1. Si–N bond cleavage by aqueous H2F3⁻ in the silicon nitride cluster model Si(NHSiH3)F2-NHSiH3, microsolvated by 3 extra waters, 1 mol/L etchant, associative route: PBE0-D3(BJ)/SMD//B3LYP-D4 (remark: this method missed its lab check; no saddle was found, so a constrained structure stands in for it) Gibbs energy of the fifth transition state relative to the separated reactants (Si-N breaks, 25 °C) -18.3 kJ/mol